NiSi<sub>2</sub>TiV<sub>2</sub> (space group R-3m) by DFT-r2SCAN -> density of states N(E) averaged over approximately E<sub>F</sub> ± 0.4 eV 0.908 states/eV per atom
AsGaHf<sub>4</sub>N<sub>2</sub> (space group P-6m2), (11-20) facet, 8.2 Å thick film by DFT (LDA) (remark: doubtful: it includes the strain energy of another functional's geometry) -> E<sub>surf</sub> 2.2 J m⁻²
CN<sub>3</sub>Nb<sub>2</sub>Zr<sub>2</sub> (space group R3m), (11-20) facet, 4.8 Å thick film by DFT-HSE06 (remark: doubtful: it includes the strain energy of another functional's geometry) -> E<sub>surf</sub> 2.8 J m⁻²
C<sub>3</sub>NTi<sub>3</sub>V (space group Cm) by DFT-PBEsol -> calculated energy gap 0.0 eV